DFT results

Compound	Space group	Theory	Formation energy from the elements [eV atom⁻¹]
As2 Se2 Te1	R-3m	r²SCAN+D4	-0.01
Mn2 O6 Pt1	Pbcn	r²SCAN+U	-1.44
Be1 Cu2 S4 Si1	P-42m	r2SCAN	-0.70
Mo1 Nb2 Se1	P4/nmm	PBEsol	-0.39
ordered ScIn0.5Ga0.5HfN	P3m1	r2SCAN	-1.29
B4 Lu1 W1	P6/mmm	HSE06	-0.52
Fe1 Mn4 S5	C2/m	r2SCAN	-0.89
half-Heusler ZrNiSn	-	r2SCAN	-0.75